Calculations on the polar dissociation of an isolated GeFI molecule to GeF⁺ and I⁻ by electron impact with CCSD(T)//ωB97X-D3(BJ) (remark: not checked against measurements) yield a thermochemical reaction threshold ΔE(0 K) of 7.36 eV.
With r2SCAN-D4//ωB97X-D3(BJ), we obtain for the gas-phase dissociative electron attachment e⁻ + tBuCl → CH3CCl(CH2)CH3⁻ (as loosely held pieces) + H (parent molecule: tert-butyl chloride) (remark: not checked against measurements) a thermochemical reaction threshold ΔE(0 K) of 1.19 eV.
With CCSD(T)//ωB97X-D3(BJ), we obtain for the reaction GeH2(NH2)(g) + e⁻ → GeH(NH2)⁺(g) + H(g) + 2e⁻ (remark: not checked against measurements) a thermochemical reaction threshold ΔE(0 K) of 10.44 eV.
With B2GP-PLYP-D3(BJ)//ωB97X-D3(BJ), we obtain for the gas-phase dissociative ionization e⁻ + Ru(C2Me2)(CO)4 → Ru(C2Me2)(CO)3 + CO⁺ + 2 e⁻ (C2Me2: 2-butyne) (remark: not checked against measurements) a thermochemical reaction threshold ΔE(0 K) of 14.95 eV.
With r2SCAN-D4//ωB97X-D3(BJ), we obtain for the gas-phase dissociative electron attachment e⁻ + ZrMeF3 → ZrF3 + CH3⁻ (remark: not checked against measurements) a thermochemical reaction threshold ΔE(0 K) of 3.10 eV.
With B2GP-PLYP-D3(BJ)//ωB97X-D3(BJ), we obtain for the gas-phase dissociative ionization e⁻ + EtCOMe → CH3C(O)CH2⁺ (rearranged) + CH3 + 2 e⁻ (parent molecule: 2-butanone) (remark: this method's mean absolute error is over its lab check's limit) a thermochemical reaction threshold ΔE(0 K) of 10.18 eV.
Calculations on the V(NH2)2⁻ + NH2 channel of dissociative attachment to V(NH2)3 in the gas phase with ωB97M-V//ωB97X-D3(BJ) (remark: not checked against measurements; a ground state's spin is unsure) yield a thermochemical reaction threshold ΔE(0 K) of 3.17 eV.
Calculations on the gas-phase dissociative ionization e⁻ + HfCp(OH)2 → HfCp(OH) + OH⁺ + 2 e⁻ with PBE0-D3(BJ)//ωB97X-D3(BJ) (remark: not checked against measurements) yield a thermochemical reaction threshold ΔE(0 K) of 18.40 eV.
With PBE0-D3(BJ)//ωB97X-D3(BJ), we obtain for the gas-phase dissociative ionization e⁻ + SnCl2(NHMe2) → SnCl2 + HNMe2⁺ + 2 e⁻ (remark: not checked against measurements) a thermochemical reaction threshold ΔE(0 K) of 9.20 eV.
With PBE0-D3(BJ)//ωB97X-D3(BJ), we obtain for the gas-phase dissociative ionization e⁻ + InBr3(thf) → InBr2(thf) + Br⁺ + 2 e⁻ (thf: tetrahydrofuran) (remark: not checked against measurements) a thermochemical reaction threshold ΔE(0 K) of 15.14 eV.
With PBE0-D3(BJ)//ωB97X-D3(BJ), we obtain for the gas-phase dissociative electron attachment e⁻ + AlMe2Br → AlMe2 + Br⁻ (remark: not checked against measurements) a thermochemical reaction threshold ΔE(0 K) of 1.22 eV.
Calculations on the gas-phase dissociative ionization e⁻ + Al(EtCp)Me → Al(EtCp)⁺ + CH3 + 2 e⁻ with PBE0-D3(BJ)//ωB97X-D3(BJ) (remark: not checked against measurements) yield a thermochemical reaction threshold ΔE(0 K) of 8.41 eV.